Calculated properties

We ran PET-OMAD-S (machine-learned potential) on Sr₂Ag₂PSb (space group P6̄m2, #187) (+3% biaxial strain in the (10-10) plane) and found that its E_strain is 12.91 meV/atom and its half-trace of the in-plane stress tensor (compression negative) is 2.625 GPa.